MnRu5Ga4 (110) in P4/mmm, thickness t = 8.4 Å by PET-OMat-S (machine-learned potential) => surface energy 1.74 J/m²
Na2UO3 (010) in C2/m, thickness t = 10.2 Å by DFT-PBEsol => surface energy 1.15 J/m²
MgLa2GeO6 in R-3, Li substitutional on Ge, 1 out of 4 by r2SCAN+rVV10 => net spin magnetization integrated over the cell 3 Bohr magnetons, largest atomic spin magnetic moment 0.379 Bohr magnetons
Pd8Zn2P in P4/mmm, neutral Pd-on-Zn antisite defect, 44-atom supercell, referenced to the pure elements by MACE-MPA-0 (machine-learned potential) => formation enthalpy 1.17 eV
La2Pd6Al in P-3m1, (10-10) surface, 5.0 Å film by DFT-PBEsol => work function φ 3.74 eV
CoPdNi4 in C2/m by DFT-PBEsol => V/N 11.2 Å^3/atom
MgTi5N6 in C2/m by vdW-DF3-opt2 => density of states within about 0.4 eV of the Fermi energy 0.319 states/eV per atom
Mg3Pt7 (100) in C2/m, thickness t = 13.9 Å by DFT (r2SCAN) => surface energy 1.52 J/m²
Ca2SCl2 in R-3m, ultrathin sheet, 1L nanosheet by HSE06+D3 => ionization potential 7.80 eV
BaSe3 in Cmcm by DFT (LDA) (remark: doubtful: it includes the strain energy of another functional's geometry) => ΔEf -0.96 eV/atom
ordered GeSe0.5Te0.5 in Pmc21, ultrathin sheet, 1L nanosheet by r2SCAN+rVV10 => calculated bandgap energy 1.04 eV
WMoCr in P4/nmm by HSE12s+SOC => calculated bandgap energy 0.00 eV
ScTi3Co6Ni2 in R3m by DFT (r2SCAN) (remark: doubtful) => ΔEf -0.29 eV/atom
BaAu2Sn (11-20) in R-3m, thickness t = 11.9 Å by DFT (r2SCAN) => work function φ 3.76 eV
ScZrRuCo (110) in F-43m, thickness t = 11.2 Å by hybrid DFT (HSE06) => density of states within about 0.2 eV of the Fermi energy 0.514 states/eV per atom
Sc2Au2Zn3 (100) in C2/m, thickness t = 8.8 Å by DFT (r2SCAN) => surface energy 1.38 J/m²
LaCu2GaGe (100) in P4/nmm, thickness t = 8.4 Å by r2SCAN+SOC => density of states within about 0.2 eV of the Fermi energy 0.713 states/eV per atom
Pd3NiSi4 in Pm, neutral Ni-on-Pd antisite defect (site 3 of 3), periodic cell with 32 atoms by hybrid DFT (HSE06) => density of states within about 0.4 eV of the Fermi energy 0.241 states/eV per atom
ordered FeCoPd2As1.5P0.5 in Fmm2 by DFT (r2SCAN) => mass per unit volume 9.336 g/cm^3, average nearest-neighbor distance 2.280 Å, lattice constant a 7.327 Å, b-axis length 7.377 Å, c-axis lattice parameter 11.99 Å, avg. distance from P to its 5 NNs 2.207 Å
Mn2FePtPd8 in Cm by PET-OMat-S (machine-learned potential) => θD from elastic constants 311.7 K
In3Ga5Se4S4 in Pm by DFT (r2SCAN) => hole effective mass mh* harmonically averaged over directions 0.372 m₀
ordered TaWSe3.5Te0.5 in Pm, neutral native Se interstitial, 24-atom supercell, referenced to the pure elements by OFR2 (remark: doubtful: it includes the strain energy of another functional's geometry) => formation enthalpy 2.11 eV
NaLiO2 in Cmcm by SevenNet-l3i5 (machine-learned potential) (remark: doubtful: the cell and its end members may not have kept one structure) => mixing enthalpy with respect to P63/mmc LiO and P63/mmc NaO 79.59 meV per atom
Y3Ir2Pd in Cmmm by PBEsol+DMFT => largest persistent d-electron local moment in the paramagnet 0.000 Bohr magnetons, largest unscreened (instantaneous) d-shell local moment 0.732 Bohr magnetons
Sc4Ru3Ga in R-3m by DFT-PBEsol => V/N 16.3 Å^3/atom
MgLaPd2Zn in I-4m2 by SOGGA => density of states within about 0.2 eV of the Fermi energy 0.493 states/eV per atom
Fe4CoGa2 in R-3m by DFT-PBEsol => magnetic moment per atom 1.23 μB/atom
ordered InAs0.875Sb0.125 in P-4m2, Si substitutional on In (next to 3 As and 1 Sb), 1 out of 16 by MACE-MPA-0 (machine-learned potential) => substitution energy E_sub 1.04 eV
SrNiSnGe2 in I4mm, neutral vacancy on the Sn sublattice, 25-atom supercell, referenced to the pure elements by PET-MAD-S 1.6 (machine-learned potential) => formation enthalpy 1.09 eV
KCaSbI6 (11-20) in P312, thickness t = 11.8 Å by hybrid DFT (HSE06) => ionization potential 6.76 eV
NbVMo2B4 in Amm2, C substitutional on B (site 1 of 3), 1 out of 12 by r2SCAN+SOC (remark: doubtful: it includes the strain energy of another functional's geometry) => substitution energy E_sub 1.99 eV
LiCuAl2Se4 in I-4, neutral Li vacancy, 64-atom cell by hybrid DFT (HSE06) (remark: doubtful) => net spin magnetization integrated over the cell 1 Bohr magnetons